{"formula": "YScAl₂O₆", "sg": "R3", "xc": "rSCAN", "remark": "doubtful: it includes the strain energy of another functional's geometry", "ΔH_mix relative to ScAlO₃ (R32) and YAlO₃ (R32) [meV/atom]": -17.22}